First-principles data

Q: What does PBEsol give for CuPdSn2 (R3, #146)?
A: The E_f is -0.31 eV/atom.

Task: estimate the SevenNet-l3i5 (machine-learned potential) result for Al2GaN8Nb3 (Pm, #6).
Answer: E_f -0.83 eV/atom

Task: estimate the vdW-DF-cx result for Al2Ba3Si2 (Immm, #71) (remark: doubtful: it includes the strain energy of another functional's geometry).
Answer: E_f -0.50 eV/atom

Q: What does PET-MAD-S 1.6 (machine-learned potential) give for potassium trisulfide (K2S3) (Cmc21, #36)?
A: The E_f is -1.00 eV/atom.
In the lab, K2S3 (Cmc21) shows a formation enthalpy of -474 kJ/mol (orthorhombic).

Task: estimate the PBE result for hexagonal indium nitride (remark: doubtful: it includes the strain energy of another functional's geometry).
Answer: E_f 0.11 eV/atom
When it is measured, the formation enthalpy is -4.6 kcal/mol (wurtzite, 298 K).

Q: What does r2SCAN give for a 2D sheet of HfSe2Te2Zr (P2/m, #10) (layer number N = 1) (remark: doubtful: it includes the strain energy of another functional's geometry)?
A: The E_f is -1.27 eV/atom.

Q: What does SevenNet-l3i5 (machine-learned potential) give for Fe6IrNi3Ru2 (Cmmm, #65)?
A: The E_f is -0.02 eV/atom.

Task: estimate the r2SCAN result for Al3As2Sb (P3m1, #156) (remark: doubtful: it includes the strain energy of another functional's geometry).
Answer: E_f -0.46 eV/atom